Computed values

compound & symmetry & method & mean atomic volume [Å3/atom] \\
\hline
γ′-AlNi$_3$ & Pm$\bar{3}$m & DFT (PBEsol) & 10.9 \\
ordered Sr$_{0.5}$Ca$_{0.5}$Pt$_3$Ga$_2$ & P6/mmm & AM05 & 17.7 \\
WTa$_7$ & P$\bar{4}$m2 & MS-B86bl & 17.9 \\
Ni$_6$Co$_6$FeMn & P$\bar{6}$ & DFT (r2SCAN) & 10.8 \\